compound & system & theory & remark & quadrupole coupling C_Q of ¹⁷O [MHz] & field-gradient asymmetry η \\
\hline
amorphous Ga-Zn mixed oxide with a molar Ga-to-Zn ratio of 1:1 & O atom (bonded to 1 Ga and 3 Zn; 3.00 Å from the defect) at an O vacancy holding one H (charge -1; as H on metal; the missing O was bonded to 2 Ga and 1 Zn; nearest metals Zn at 1.7 Å, Ga at 1.7 Å, Ga at 2.1 Å, Zn at 3.4 Å and Ga at 3.5 Å) & r2SCAN meta-GGA & such values missed their lab check; a learned potential made the glass; metals trap two of the electrons & 2.90 & 0.56 \\